DFT results

monoclinic Ba3 F3 N1(010) surface (space group P2_1/m, no. 11), 10.0 Å thick by r2SCAN -> mean NN distance 2.591 Å, vertical distance between the film's topmost and bottommost nuclei 8.490 Å, shortest interatomic distance 2.488 Å
rhombohedral C4 Mo1 Ti2 Zr1 (space group R3m, no. 160) by r2SCAN -> lattice parameter a 3.131 Å, unit cell dimension c 30.71 Å
trigonal Mn1 Se1 Te1 (space group P3m1, no. 156), freestanding sheet, layer count 1 by r²SCAN+rVV10 -> magnetic moment per atom 1.03 μ_B/atom
VGa3 (space group I4/mmm), (100) surface, 5.5 Å film by LDA (remark: doubtful: the cell may not be fully relaxed) -> E_vac − E_F 4.52 eV
tetragonal Co4 Mn1 Ni4 (space group I4/mmm, no. 139) by PBEsol -> frequency of the lowest Γ-point optical mode (negative values denote imaginary frequencies) 174.2 cm-1
Y2RuF2 (space group I4/mmm), (100) surface, 5.2 Å film by BEEF-vdW -> electronic density of states near the Fermi level (within about 0.2 eV) 0.849 states/eV per atom
ZnGaNO (space group Pmc21), neutral Ga-on-Zn antisite, 32-atom cell, from the pure elements by PET-OMat-S (machine-learned potential) -> defect formation energy 0.14 eV
vacancy-ordered double perovskite K2RuBr6, chlorine incorporated on the bromine sublattice, on 1 of 24 sublattice sites by PBEsol -> electronic density of states near the Fermi level (within about 0.4 eV) 0.470 states/eV per atom, spin polarisation near the Fermi level -69.50 %, net spin magnetisation per cell 8 μ_B, maximum site-projected spin moment 1.333 μ_B